triclinic K2Sn2Se5O (P1, no. 1) was studied in DFT (PBEsol) (remark: doubtful: it relaxed to a cell whose proportions differ from the given one's by over 8%), where its conduction-band effective mass equals 0.73 m_0.
Within DFT (r2SCAN), 2H-ZnS (-3% axial strain in the [1-100] direction) is found to have an energy difference ΔE with respect to the unstrained lattice of 5.340 meV/atom and a uniaxial normal stress (compression negative) of -2.859 GPa.
BeZn2CdS4 (P-42m) was studied in DFT (PBEsol), where its stiffness matrix element C13 equals 62.76 GPa, its stiffness matrix element C33 equals 102.4 GPa, its stiffness matrix element C44 equals 43.98 GPa, its Voigt-Reuss-Hill Poisson ratio ν_VRH equals 0.314, its speed of sound (longitudinal, polycrystalline) equals 5.412 km/s and its isotropic aggregate VS equals 2.816 km/s.
tetragonal Na2NiBr5 (I4mm, no. 107) was studied in DFT (PBEsol), where its density ρ equals 3.815 g/cm³, its mean nearest-neighbour distance equals 2.574 Å, its unit-cell edge length a equals 7.402 Å, its lattice constant c equals 8.010 Å and its avg. NN distance at the Na site (10 neighbors) equals 3.396 Å.
rhombohedral RbCrF6 (R-3, no. 148) ((0001) in-plane biaxial strain of -1.2%) was studied in mBJ, where its calculated bandgap equals 2.23 eV.
Cd4HgSeTe4 (I-4) (-1.2% uniaxial strain along [110]) was studied in PET-MAD-S 1.6 (machine-learned potential) (remark: without LO-TO splitting), where its maximum zone-center phonon frequency (no LO-TO splitting) equals 166 cm-1.
Within DFT (r2SCAN), tetragonal PdAuCu (I4mm, no. 107) (using the PdAuAg cell parameters) is found to have an intrinsic resistivity at 300 K of 5.1 uOhm cm.
Within N12, rhombohedral LuInS2 (R3m, no. 160) (using the LuInSe2 cell parameters) is found to have a calculated bandgap of 1.22 eV.
orthorhombic Fr2Se3 (Cmc2_1, no. 36) was studied in r2SCAN+D3(BJ)-ATM+SOC, where its E_form equals -0.95 eV atom⁻¹.
trigonal Al3P2As (P3m1, no. 156) (-0.75% axial strain in the [1-100] direction) was studied in r2SCANh, where its calculated smallest valence-to-conduction band gap at the same k-point equals 3.413 eV.
rock-salt CdS (Fm-3m) (+0.5% uniaxial strain along [110]) was studied in sX-LDA, where its calculated smallest valence-to-conduction band gap at the same k-point equals 2.188 eV. In experiments on unstrained CdS (wurtzite, P63mc), the band gap is 2.5 eV (bulk).
Within DFT (LDA), orthorhombic CdZrO3 (Pnma, no. 62) is found to have a conduction-band effective mass of 0.36 m_0.